DFT results

## tetragonal Ti2Ni (space group I4/mmm)
hybrid DFT (HSE06) results
density of electronic states g(E) within roughly 0.4 eV on either side of the Fermi level: 0.555 states/eV per atom

## AlB2-type niobium diboride (space group P6/mmm)
PET-OMAD-S (machine-learned potential) results
formation energy from the elements: -0.78 eV/atom
experimental value: formation enthalpy -251.2 kJ/mol (298 K)

## tetragonal MnCu2Ag2ZnAl2 (space group P4mm), 1 + 1 superlattice
DFT (r2SCAN) results
remark: doubtful: it includes the strain energy of another functional's geometry
formation energy from the elements: -0.10 eV/atom

## tetragonal Sc2AuTl (space group P4/mmm)
hybrid DFT (HSE06) results
formation energy from the elements: -0.61 eV/atom

## monoclinic CrFeIr2 (space group P2/m), 2 + 2 superlattice
DFT-PBEsol results
formation energy from the elements: -0.17 eV/atom

## TiSe (space group P-6m2)
DFT (LDA) results
calculated bandgap energy: 0.00 eV

## cubic MoPt3 (space group Pm-3m)
PBEsol+SOC results
density of electronic states g(E) within roughly 0.4 eV on either side of the Fermi level: 1.157 states/eV per atom
largest single-site spin moment (m_max): 1.107 Bohr magnetons
largest single-atom μ_orb (magnitude): 0.031 Bohr magnetons

## tetragonal ReAlSi (space group P4/nmm)
DFT-PBEsol results
formation energy from the elements: -0.51 eV/atom

## orthorhombic AgRhCo (space group Pmm2)
TM results
density of electronic states g(E) within roughly 0.4 eV on either side of the Fermi level: 1.006 states/eV per atom
spin polarization P close to the Fermi level: -33.38 %
largest single-site spin moment (m_max): 1.986 Bohr magnetons

## tetragonal Hf2As (space group I4/mmm)
PET-OMAD-S (machine-learned potential) results
average volume per atom: 18.7 Å³ per atom

## RhAl2 (space group Fm-3m)
hybrid DFT (HSE06) results
remark: doubtful: it includes the strain energy of another functional's geometry
formation energy from the elements: -0.82 eV/atom

## rhombohedral ZnCdGa2O5 (space group R3m), 2 + 2 superlattice
hybrid DFT (HSE06) results
calculated bandgap energy: 1.30 eV